Calculated properties

r2SCAN+rVV10 gives TlSe-type thallium indium disulfide a bulk modulus of 35 GPa.

DFT (r2SCAN) gives Ba7SiO4(BO3)3Br [P6_3mc, hexagonal] a bulk modulus of 71 GPa.